Calculated properties

According to RPBE, a single Co adatom at an A step (with a square microfacet) of Ag(111) (remark: the same calculation in r2SCAN+rVV10 missed its lab check on barriers) has a diffusion barrier for hops on the terrace above the step of 0.057 eV, a ledge diffusion barrier, hopping at the foot of the step of 0.350 eV, a barrier for adatom descent by rolling over the step edge, from the upper-edge site of 0.422 eV, a step-edge (Ehrlich–Schwoebel) barrier for interlayer hopping, descent saddle minus terrace saddle of 0.354 eV, an activation energy for step descent via the exchange mechanism, starting at the upper edge of 0.161 eV and a saddle-point energy for step descent by exchange relative to the terrace-diffusion saddle point of 0.093 eV.
According to PBEsol, a single Pt atom adsorbed at an A-type, square-microfaceted step of Au(111) (remark: the same calculation in r2SCAN+rVV10 missed its lab check on barriers) has a diffusion barrier for hops on the terrace above the step of 0.173 eV, a ledge diffusion barrier, hopping at the foot of the step of 0.827 eV, a barrier for adatom descent by rolling over the step edge, from the upper-edge site of 0.699 eV, a step-edge (Ehrlich–Schwoebel) barrier for interlayer hopping, descent saddle minus terrace saddle of 0.366 eV, an activation energy for step descent via the exchange mechanism, starting at the upper edge of 0.044 eV and a saddle-point energy for step descent by exchange relative to the terrace-diffusion saddle point of -0.289 eV.
According to PBEsol, a single Mo adatom at a close-packed step on the Pt(100) surface (remark: the same calculation in r2SCAN+rVV10 missed its lab check on barriers; the adatom is metastable, as it's lower once it enters or rearranges the surface; it may sink or react before it hops; functionals disagree on its spin) has a diffusion barrier for hops on the terrace above the step of 1.780 eV, a ledge diffusion barrier, hopping at the foot of the step of 1.113 eV, a barrier for adatom descent by rolling over the step edge, from the upper-edge site of 1.945 eV, a step-edge (Ehrlich–Schwoebel) barrier for interlayer hopping, descent saddle minus terrace saddle of 0.382 eV, an activation energy for step descent via the exchange mechanism, starting at the upper edge of 0.155 eV and a saddle-point energy for step descent by exchange relative to the terrace-diffusion saddle point of -1.408 eV.
According to PBEsol, a single Ag adatom at a close-packed step of V(110) (remark: the same calculation in r2SCAN+rVV10 missed its lab check on barriers) has a diffusion barrier for hops on the terrace above the step of 0.208 eV, a ledge diffusion barrier, hopping at the foot of the step of 0.200 eV, a barrier for adatom descent by rolling over the step edge, from the upper-edge site of 0.648 eV, a step-edge (Ehrlich–Schwoebel) barrier for interlayer hopping, descent saddle minus terrace saddle of 0.596 eV, an activation energy for step descent via the exchange mechanism, starting at the upper edge of 0.615 eV and a saddle-point energy for step descent by exchange relative to the terrace-diffusion saddle point of 0.564 eV.
According to RPBE, a single Mg atom adsorbed at an A-type, square-microfaceted step of Hf(0001) (remark: the same calculation in r2SCAN+rVV10 missed its lab check on barriers; the slab's magnetism may be an artefact) has a diffusion barrier for hops on the terrace above the step of 0.086 eV, a ledge diffusion barrier, hopping at the foot of the step of 0.252 eV, a barrier for adatom descent by rolling over the step edge, from the upper-edge site of 0.582 eV, a step-edge (Ehrlich–Schwoebel) barrier for interlayer hopping, descent saddle minus terrace saddle of 0.633 eV, an activation energy for step descent via the exchange mechanism, starting at the upper edge of 1.082 eV and a saddle-point energy for step descent by exchange relative to the terrace-diffusion saddle point of 1.134 eV.
At the r²SCAN+rVV10 level, a lone Bi adatom on stepped Ru(0001) at the B step (triangular microfacet) (remark: this method missed its lab check on barriers; the slab's magnetism may be an artefact) shows a diffusion barrier for hops on the terrace above the step of 0.188 eV, a ledge diffusion barrier, hopping at the foot of the step of 0.459 eV, a barrier for adatom descent by rolling over the step edge, from the upper-edge site of 0.652 eV and a step-edge (Ehrlich–Schwoebel) barrier for interlayer hopping, descent saddle minus terrace saddle of 0.578 eV.
At the r²SCAN+rVV10 level, a single Fe atom adsorbed at an A-type, square-microfaceted step of Cu(111) (remark: this method missed its lab check on barriers) shows a diffusion barrier for hops on the terrace above the step of 0.070 eV, a ledge diffusion barrier, hopping at the foot of the step of 0.277 eV, a barrier for adatom descent by rolling over the step edge, from the upper-edge site of 0.736 eV, a step-edge (Ehrlich–Schwoebel) barrier for interlayer hopping, descent saddle minus terrace saddle of 0.690 eV, an activation energy for step descent via the exchange mechanism, starting at the upper edge of 0.367 eV and a saddle-point energy for step descent by exchange relative to the terrace-diffusion saddle point of 0.322 eV.
At the r²SCAN+rVV10 level, a lone W adatom on stepped Al(111) at the B step (triangular microfacet) (remark: this method missed its lab check on barriers; the adatom is metastable, as it's lower once it enters or rearranges the surface; it may sink or react before it hops) shows a diffusion barrier for hops on the terrace above the step of 0.317 eV, a barrier for adatom descent by rolling over the step edge, from the upper-edge site of 0.862 eV, a step-edge (Ehrlich–Schwoebel) barrier for interlayer hopping, descent saddle minus terrace saddle of 0.559 eV, an activation energy for step descent via the exchange mechanism, starting at the upper edge of 0.081 eV and a saddle-point energy for step descent by exchange relative to the terrace-diffusion saddle point of -0.222 eV.
According to PBEsol, a lone Ir adatom on stepped Os(0001) at the B step (triangular microfacet) (remark: the same calculation in r2SCAN+rVV10 missed its lab check on barriers) has a diffusion barrier for hops on the terrace above the step of 0.729 eV, a ledge diffusion barrier, hopping at the foot of the step of 0.898 eV, a barrier for adatom descent by rolling over the step edge, from the upper-edge site of 0.289 eV and a step-edge (Ehrlich–Schwoebel) barrier for interlayer hopping, descent saddle minus terrace saddle of -0.421 eV.
At the r²SCAN+rVV10 level, a single Mg adatom at a close-packed step on the Rh(100) surface (remark: this method missed its lab check on barriers; the program warned about an electronic state; the slab's magnetism may be an artefact) shows a diffusion barrier for hops on the terrace above the step of 0.544 eV, a ledge diffusion barrier, hopping at the foot of the step of 0.370 eV, a barrier for adatom descent by rolling over the step edge, from the upper-edge site of 0.964 eV and a step-edge (Ehrlich–Schwoebel) barrier for interlayer hopping, descent saddle minus terrace saddle of 0.525 eV.